Calculated properties

1. Al1 Ti1 W1 (I4mm, #107): r2SCAN volume per atom 16 Å3/atom
2. Ti2WNi (Fm-3m): PET-OMat-S (machine-learned potential) G_H 68.89 GPa, Hill-averaged Young's modulus 181.9 GPa, C11 270.6 GPa, C12 117.5 GPa, C44 64.21 GPa, ν_VRH 0.320
3. Ag1 Au2 Bi3 In2 (C222, #21): HSE06 N(E) within ~0.2 eV of E_F 0.310 states/eV per atom
4. O5 Ta2 (C2/m, #12): HSE06 calculated band gap 4.7 eV [observed: O5 Ta2 (phase not stated): band gap = 4.0 eV (n-type)]
5. H1 Lu1 Te1 (P-6m2, #187): PBEsol E_form -1.1 eV atom⁻¹
6. ordered Mg0.25Cd0.75Te (P-4m2, #115), constrained to the MgZn3Te4 lattice: HSE06 calculated band gap 2.4 eV
7. Ba2Sr2As2O (I4/mmm): r2SCAN0 volume per atom 29 Å3/atom
8. V7Mo (I4/mmm): HSE06 frequency of the lowest Γ-point optical mode (negative values denote imaginary frequencies) 129.7 cm-1
9. chalcopyrite AgInSe2, -3% [110] uniaxial strain: HSE06 calculated E_g (direct) 0.983 eV, strain energy 3.502 meV/atom, uniaxial normal stress (compression negative) -1.308 GPa [observed: unstrained AgInSe2 (chalcopyrite, I-42d): band gap = 1.24 eV]
10. Cd1 Pb6 Te7 (I4/mmm, #139): r2SCAN+rVV10 E_form -0.5 eV atom⁻¹
11. Cd2 Cs1 K1 Po2 S1 (Cm, #8), +2.4% equibiaxial strain in (001): PBEsol frequency of the lowest Γ-point optical mode (negative values denote imaginary frequencies) 38.67 cm-1
12. TiRh7 (Fm-3m): GFN1-xTB (tight binding) G_H 104.1 GPa, Hill-averaged Young's modulus 262.1 GPa, C11 288.9 GPa, C12 127.7 GPa, C44 123.5 GPa, ν_VRH 0.259
13. Bi1 Ge1 Te3 (R-3, #148), +1.5% [1-100] uniaxial strain: HSE06+D3(BJ) frequency of the lowest Γ-point optical mode (negative values denote imaginary frequencies) 31.88 cm-1
14. Mg2 Ni1 Pd1 (P4/mmm, #123): AM05 volume per atom 15 Å3/atom
15. Ba2PtCuSb2 (P-6m2): HSE06 frequency of the lowest Γ-point optical mode (negative values denote imaginary frequencies) 44.53 cm-1
16. Ca3 O9 Sc4 (R3, #146), constrained to the Sr3Sc4O9 lattice: PBEsol frequency of the lowest Γ-point optical mode (negative values denote imaginary frequencies) 80.35 cm-1, average ε_∞ 4.309, long-wavelength index of refraction (isotropic average) 2.076, signed birefringence (n_ε − n_ω) 0.021